[r2SCAN+rVV10] free-standing HfO2 slab (parent phase: monoclinic P21/c, orientation: (011), cation layers: 8), biaxial strain ε = +3%, bare surfaces (remark: this method missed its lab check): expansion (+) or contraction (−) of the 1–2 cation layer spacing relative to bulk (numbering starts at the outermost layer, both faces averaged) = -21.8 %, expansion (+) or contraction (−) of the 2–3 cation layer spacing relative to bulk (numbering starts at the outermost layer, both faces averaged) = 8.0 %, expansion (+) or contraction (−) of the 3–4 cation layer spacing relative to bulk (numbering starts at the outermost layer, both faces averaged) = -4.7 %, expansion (+) or contraction (−) of the 4–5 cation layer spacing relative to bulk (numbering starts at the outermost layer, both faces averaged) = 2.5 %
[r2SCAN+rVV10 + spin-orbit coupling] SH on Se's site in free-standing monolayer InSe (remark: depends on the cell's size; one charge is never the lowest in HSE06 (negative U); such values missed their lab check): (0/-) CTL above the VBM = 1.15 eV, (0/-) CTL below the CBM = 0.90 eV, ε(0/-1) − E_vac = -5.09 eV
[r2SCAN meta-GGA] S-doped GaN (P63mc, 2.08% of N sites substituted, 9.2×10²⁰ cm⁻³), periodic neutral impurities, r2SCAN lattice of the undoped host, spin-orbit coupling neglected (remark: the same calculation in HSE06 missed its lab check): theoretical bandgap shift upon doping, measured between the host-like band edges = 0.022 eV
[HSE06 hybrid DFT] 4H-carborundum, vacancy–vacancy complex (VSi–VSi), on two quasi-cubic Si lattice sites, total spin moment 2 μB in the 0 charge state and 3 μB in the -1 charge state (remark: the same atoms are lower as another defect; the spin is unsure; may be a broken-symmetry spin state; such values missed their lab check): Franck–Condon shift d_FC in charge state 0, from the geometry of charge state -1 = 0.41 eV, Huang-Rhys parameter for charge state 0, from the relaxed geometry of charge state -1 = 6.2, ħω_eff, charge state q = 0, along the 0/-1 configuration coordinate = 60 meV, Franck–Condon shift d_FC in charge state -1, from the geometry of charge state 0 = 0.36 eV, Huang-Rhys parameter for charge state -1, from the relaxed geometry of charge state 0 = 5.3, ħω_eff, charge state q = -1, along the 0/-1 configuration coordinate = 58 meV
[PBE0-D3(BJ)/SMD//B3LYP-D4 with 12 explicit outer waters] solution-phase equilibrium [BaF(H2O)7]⁺ ⇄ [BaF(OH)(H2O)6] + H⁺ (solvent: water) (remark: the same calculation in ωB97M-V/SMD missed its lab check; the method's mean absolute error on like measurements is 2.2 log units): pKa (25 °C) = 13.2
[r2SCAN+rVV10] a (110) superlattice of rutile TiO2 and GeO2, 3 and 1 cation planes in turn, stress-free, space group Pmmm, the ideal rutile cell's axes a ≤ b (remark: this method missed its lab check; undoped rutile TiO2 comes out much too soft): soft-mode frequency along the a axis = 171 cm-1, soft-mode frequency ω_s in the b direction = 171 cm-1, frequency of the soft mode polarized along c = 76 cm-1, relative weight of the soft mode in the phonon part of the permittivity (E ∥ a) = 0.44, fractional soft-mode contribution to ε_ion along b = 0.44, ratio of the soft-mode dielectric strength to the ionic permittivity along c = 0.13
[LAK on r2SCAN geometries] F-43m SiGe containing 2.2×10²⁰ cm⁻³ of Bi_Si defects (0.926% of Si sites), ordered alloy, periodically repeated neutral dopants, lattice constants fixed at the undoped r2SCAN values, no SOC (remark: not checked against measurements): number of conduction electrons per impurity atom = 1
[ωB97M-V/SMD//B3LYP-D4 with no outer waters] aqueous [Al(H3SiO4)(OH)(H2O)4]⁺, octahedral, singlet, ligand bound by 1 O, protonated at O ×3; ligand, in any protonation state: silicate: Al–O(ligand) Wiberg bond index = 0.49, Wiberg index W_Al–OH = 0.58, Al–O_w Wiberg bond index (min) = 0.32, maximum Al–OH₂ Wiberg bond index = 0.33
[DD-RSH-CAM] wurtzite beryllium monoxide, Sb substitutional on Be (SbBe) (remark: a charge may not be stable): photoluminescence linewidth at 300 K for recombination of a conduction-band electron with the defect in charge state +2 = 0.90 eV
[B3LYP-D4/C-PCM] hydrolysis of the Si–O bond in the SiO2 cluster model Si(OH)F2-OSiH3 by H2O in aqueous solution, in neat water with 3 additional explicit waters, associative route (remark: this method missed its lab check): free energy rise between the two structures that determine the ωB97M-V barrier (25 °C) = 44.6 kJ mol⁻¹
[ωB97M-V//ωB97X-D3(BJ)] initial complex formed between ZrF4 and CH3OH in the gas phase before protolytic cleavage to Zr(CH3O)F3 and HF, calculated as a singlet (remark: not checked against measurements): enthalpy change from the free reactants at 298 K = -82.1 kJ mol⁻¹
[PBEsol + Boltzmann transport with a constant relaxation time] TaNiP2 [Pnma], r2SCAN structure, axes b < a < c (remark: the same calculation in r2SCAN missed its lab check on Hall coefficients for a constant mean free path): low-field Hall coefficient R_0 for H ∥ a at T = 295 K = 10.6 ×10⁻¹⁰ m³/C, ordinary low-field Hall coefficient R_H for B ∥ b at 295 K (negative for electrons) = 2.94 ×10⁻¹⁰ m³/C, ordinary Hall resistivity per unit field ρ_H/B at 295 K for weak B along c (negative for electron-like conduction) = 1.41 ×10⁻¹⁰ m³/C, directional mean of the ordinary Hall coefficient for ω_cτ ≪ 1 at 295 K (R_H < 0 for electrons) = 4.99 ×10⁻¹⁰ m³/C